{"formula": "NbCu2CoAl2", "sg": "Pmma", "case": "+1% uniaxial strain along [010]", "xc": "TM", "density of electronic states g(E) within roughly 0.4 eV on either side of the Fermi level [states/eV per atom]": 0.577}
{"formula": "Pd8Sn2Bi", "sg": "C2/m", "xc": "HISS", "density of electronic states g(E) within roughly 0.4 eV on either side of the Fermi level [states/eV per atom]": 0.299}
{"formula": "SnPbSi4CGe5", "sg": "R3", "xc": "MGGAC", "density of electronic states g(E) within roughly 0.4 eV on either side of the Fermi level [states/eV per atom]": 0.068}
{"formula": "Ba3Nb2SnO9", "sg": "P-3m1", "case": "-1% biaxial strain in the (10-10) plane", "xc": "DFT (PBEsol)", "density of electronic states g(E) within roughly 0.4 eV on either side of the Fermi level [states/eV per atom]": 0.277, "energy difference ΔE with respect to the unstrained lattice [meV/atom]": 2.847, "direction-averaged in-plane stress σip (positive for tension) [GPa]": -3.140}
{"formula": "MnNi2Zn", "sg": "R-3m", "case": "on the lattice of MnIr2Zn", "xc": "SOGGA11", "density of electronic states g(E) within roughly 0.4 eV on either side of the Fermi level [states/eV per atom]": 0.761, "largest single-site spin moment (m_max) [μB]": 3.558}
{"formula": "CeY3Rh4P4", "sg": "C2", "case": "+2% biaxial strain in the (001) plane", "xc": "HSE06 hybrid DFT", "remark": "doubtful: the average over energy may be far from the value at the Fermi level itself, and can even change the other way", "density of electronic states g(E) within roughly 0.4 eV on either side of the Fermi level [states/eV per atom]": 0.423}
{"formula": "Ca2MgTl4Al2", "sg": "P1", "xc": "BEEF-vdW", "density of electronic states g(E) within roughly 0.4 eV on either side of the Fermi level [states/eV per atom]": 0.407}
{"formula": "Hf3TiC2S2", "sg": "P-3m1", "case": "P-3m1 order with 5% unlike pairs", "xc": "TASK", "density of electronic states g(E) within roughly 0.4 eV on either side of the Fermi level [states/eV per atom]": 0.210}
{"formula": "paramontroseite VO2", "sg": "Pnma", "case": "-1% uniaxial strain along [001]", "xc": "DFT-LDA", "density of electronic states g(E) within roughly 0.4 eV on either side of the Fermi level [states/eV per atom]": 0.611, "spin polarization near the Fermi level [%]": 64.64, "largest single-site spin moment (m_max) [μB]": 0.980}
{"formula": "AuCu2GaTe4", "sg": "Fmm2", "xc": "HSE06 hybrid DFT", "density of electronic states g(E) within roughly 0.4 eV on either side of the Fermi level [states/eV per atom]": 0.458}
{"formula": "Sc2Pt8P", "sg": "P4/mmm", "case": "at 3 GPa", "xc": "r2SCAN meta-GGA", "density of electronic states g(E) within roughly 0.4 eV on either side of the Fermi level [states/eV per atom]": 0.364}
{"formula": "TaVSi6C8", "sg": "Pm", "case": "+3% uniaxial strain along [100]", "xc": "LAK", "density of electronic states g(E) within roughly 0.4 eV on either side of the Fermi level [states/eV per atom]": 0.171, "spin polarization near the Fermi level [%]": 16.12, "largest single-site spin moment (m_max) [μB]": 1.047}
{"formula": "Sr2Ta3O8", "sg": "C2/m", "xc": "r2SCAN meta-GGA", "remark": "doubtful: a missing or small moment may come from starting with too little spin, or none", "density of electronic states g(E) within roughly 0.4 eV on either side of the Fermi level [states/eV per atom]": 0.299}
{"formula": "Ti3Ni4Ge4", "sg": "Immm", "case": "at 6 GPa", "xc": "SCAN+rVV10", "remark": "doubtful: the average over energy may be far from the value at the Fermi level itself, and can even change the other way", "density of electronic states g(E) within roughly 0.4 eV on either side of the Fermi level [states/eV per atom]": 0.522}
{"formula": "ZrIrSi", "sg": "Pnma", "xc": "vdW-DF2", "density of electronic states g(E) within roughly 0.4 eV on either side of the Fermi level [states/eV per atom]": 0.593}
{"formula": "TaPtTe5", "sg": "Cmcm", "case": "-3% biaxial strain in the (010) plane", "xc": "r2SCAN+D3(BJ)", "density of electronic states g(E) within roughly 0.4 eV on either side of the Fermi level [states/eV per atom]": 0.257, "energy difference ΔE with respect to the unstrained lattice [meV/atom]": 25.87, "direction-averaged in-plane stress σip (positive for tension) [GPa]": -5.082}